At the DFT-r2SCAN level, TaCo9Al2 (P4/mmm) shows an imaginary part of the interband dielectric function at 0.5 eV of 67, an imaginary part of the interband dielectric function at 0.75 eV of 38, an imaginary part of the interband dielectric function at 1 eV of 27, an imaginary part of the interband dielectric function at 1.25 eV of 31, an imaginary part of the interband dielectric function at 1.5 eV of 31 and an imaginary part of the interband dielectric function at 2 eV of 24.
At the DFT-r2SCAN level, AlRu2Ti (P4/mmm) shows an imaginary part of the interband dielectric function at 3 eV of 26 and an imaginary part of the interband dielectric function at 5 eV of 12.
According to DFT-r2SCAN, IrNb2Ru (P4/mmm) has an imaginary part of the interband dielectric function at 0.5 eV of 44, an imaginary part of the interband dielectric function at 0.75 eV of 16, an imaginary part of the interband dielectric function at 1 eV of 11, an imaginary part of the interband dielectric function at 1.25 eV of 9.2, an imaginary part of the interband dielectric function at 1.5 eV of 12 and an imaginary part of the interband dielectric function at 2 eV of 36.
According to DFT-r2SCAN, OY (R-3m) has an imaginary part of the interband dielectric function at 3 eV of 2.7 and an imaginary part of the interband dielectric function at 5 eV of 1.8.
According to DFT-r2SCAN, GaSnZn (I4mm) has an imaginary part of the interband dielectric function at 0.5 eV of 140, an imaginary part of the interband dielectric function at 0.75 eV of 119, an imaginary part of the interband dielectric function at 1 eV of 72, an imaginary part of the interband dielectric function at 1.25 eV of 59, an imaginary part of the interband dielectric function at 1.5 eV of 45 and an imaginary part of the interband dielectric function at 2 eV of 17.
At the DFT-r2SCAN level, HfMg5Pd6 (Immm) shows an imaginary part of the interband dielectric function at 3 eV of 8.1 and an imaginary part of the interband dielectric function at 5 eV of 4.9.
At the DFT-r2SCAN level, BaPd2Si2 (C2/m) shows an imaginary part of the interband dielectric function at 3 eV of 6.7 and an imaginary part of the interband dielectric function at 5 eV of 5.8.
At the DFT-r2SCAN level, HgCd3O4 (Pmn21) shows an imaginary part of the interband dielectric function at 3 eV of 2.2 and an imaginary part of the interband dielectric function at 5 eV of 2.1.